TiVO3 (R3c), Mn substituting for V, 1 in 8 by AM05 => total spin moment m_s of the cell 2 μ_B, maximum site-projected spin moment 4.192 μ_B
Ag2SbAlTe4 (I-4), Zn on the Ag site (site 2 of 2), 1 out of 10 by HSE06 (remark: doubtful) => total spin moment m_s of the cell 1 μ_B
Mo2VSe2Te4 (P3m1), neutral Se vacancy (site 2 of 2), 36-site supercell by rVV10 => total spin moment m_s of the cell 4.034 μ_B, maximum site-projected spin moment 1.055 μ_B
Li2MnF5 (C2/c), neutral F vacancy (next to 2 Li and 1 Mn), 32-site supercell by r²SCAN+rVV10 => total spin moment m_s of the cell 1 μ_B, maximum site-projected spin moment 4.208 μ_B
NaYIn2I6 (R3), neutral I vacancy (site 1 of 2), 30-site supercell by r2SCAN => total spin moment m_s of the cell 1 μ_B, maximum site-projected spin moment 0.090 μ_B
Sc4Al3N7 (Cm), neutral Sc vacancy (site 2 of 4), 42-site supercell by r²SCAN+rVV10 (remark: doubtful: the moment doesn't fit the electron count, so bands are partly filled on this k-mesh) => total spin moment m_s of the cell 1.317 μ_B, maximum site-projected spin moment 0.427 μ_B
silicon dichloride (SiCl2) (Pnma), Bi on the Si site, 1 out of 8 by r²SCAN+D3(BJ) (remark: doubtful) => total spin moment m_s of the cell 0.324 μ_B, maximum site-projected spin moment 0.027 μ_B
Ruddlesden-Popper Ba2ZrO4 (I4/mmm), C on the O site (next to 2 Zr), 1 out of 20 by vdW-DF-cx => total spin moment m_s of the cell 2 μ_B
CaNi4O8 (R-3m), P on the O site (site 2 of 2), P doping level: 3.12% by N12-SX => total spin moment m_s of the cell 7 μ_B, maximum site-projected spin moment 1.669 μ_B
BaSi4O9 (P-6c2), Re substituting for Si (4-fold site), 1 in 8 by Hartree-Fock => total spin moment m_s of the cell 1 μ_B, maximum site-projected spin moment 1.230 μ_B
YSiTe3, neutral Y vacancy in a sheet, 40-site supercell by PBEsol (remark: doubtful: the moment doesn't fit the electron count, so bands are partly filled on this k-mesh) => total spin moment m_s of the cell 2 μ_B, maximum site-projected spin moment 0.142 μ_B
RbGeSbBr6 (P312), neutral Li interstitial, 27-site supercell by r²SCAN+D3(BJ)-ATM => total spin moment m_s of the cell 1 μ_B
CsNaCuP (P21/m), Si substituting for P, 1 in 8 by r2SCAN => total spin moment m_s of the cell 1 μ_B, maximum site-projected spin moment 0.166 μ_B
Sr3AlO4H (I4/mcm), N on the O site, 1 out of 16 by PBEsol => total spin moment m_s of the cell 1 μ_B, maximum site-projected spin moment 0.577 μ_B
Zn2Cr3AlSe8 (R-3m), neutral Cu interstitial, 28-site supercell by LDA (remark: doubtful: the moment doesn't fit the electron count, so bands are partly filled on this k-mesh) => total spin moment m_s of the cell 18.78 μ_B, maximum site-projected spin moment 3.389 μ_B
Zr2TiGeO8 (Cmm2), P substituting for O (site 1 of 4), 1 in 16 by WC => total spin moment m_s of the cell 1 μ_B, maximum site-projected spin moment 0.630 μ_B